Computed values

Within r²SCAN+rVV10, the reaction O-H* + RuO4 → O-RuO3(OH)* at a full inhibitor layer of benzotriazole (bound by benzotriazole + OH* → C6H4N3* + H2O; 2.1 per nm²) on amorphous SiO₂ with 4.1 OH per 100 Å² of surface (1.45 nm² cell) (remark: not checked against measurements; one patch of a glass that a learned potential made; the slab has a lower form) is found to have a transition-state energy (relative to the separated reactants) of 0.87 eV, an activation barrier (from the adsorbed state) of 1.52 eV, a shift of the transition-state energy by the inhibitor (inhibited less uninhibited surface, each at its best site) of 0.24 eV and a reaction energy (from the separated reactants to the adsorbed products) of 0.64 eV.